N_O near the a-Al2O3/a-InGaZnO4 interface, 0.4 Å into the amorphous Al2O3 from interface 2, at a site bonded to 2 Al + 2 In, Fermi level at the VBM of amorphous InGaZnO4, against N2 molecules and O2 molecules by HSE06 (remark: one site in one model; not checked against measurements) => E_form(q = 0) 5.23 eV, E_form(q = -1) 6.95 eV
Al(CH3)2 adsorbed on Al/Sc-terminated Al3Sc(111) precovered with 8.6 CH3 per nm², 1.16 nm² cell by rev-vdW-DF2 (remark: this method missed its lab check on clean surfaces) => formation energy with Al(s), CH4(g) and H2(g) as reference states 1.53 eV, adsorption energy difference from the bare surface (positive if weaker) 1.24 eV